Dy-Cu-In compound DyCu2In (space group Fm-3m), compare: mixture
functional: DFT-PBEsol
remark: 4f levels left out
band gap in PBEsol: 0.00 eV

Ca3NdO4 (space group Pm-3m), compare: mixture
functional: DFT-PBEsol
remark: 4f levels left out
band gap in PBEsol: 0.00 eV